Crystal; Space group; Theory; Result
WPd5Au4; P4/mmm, #123; r²SCAN; (ρλ)_max (worst transport axis) 24.1 ×10⁻¹⁶ Ω m²
ScAl2; P6_3/mmc, #194; r²SCAN; (ρλ)_max (worst transport axis) 53.3 ×10⁻¹⁶ Ω m²
Y2Rh; C2/m, #12; r²SCAN; "(ρλ)_max (worst transport axis) 26.7 ×10⁻¹⁶ Ω m²; charge-current spin polarization Pj 1 %"
V5Mn4Ga; P4/mmm, #123; r²SCAN; (ρλ)_max (worst transport axis) 654 ×10⁻¹⁶ Ω m²